At the HSE06 on r²SCAN+rVV10 geometries level, gadolinium substituted on the hafnium site at the 180° domain wall on (110) in ferroelectric Pca2_1 Hf0.5Zr0.5O2 (tetragonal pattern inverted, polar layers in register, layer-ordered cations alternating along c, defect in charge state -1 at (0, 0, 0) (non-polar parent cell), wall coverage 1 per 74 Å², O-crossing path for wall motion through the cation plane) (remark: not checked against measurements; depends on the cell's width; uncorrected for its images' field, which can attract the wall) shows a highest overall climb for the wall to pass the defect (easier direction) of 0.377 eV and a highest overall climb for the wall to pass the defect (harder direction) of 0.430 eV.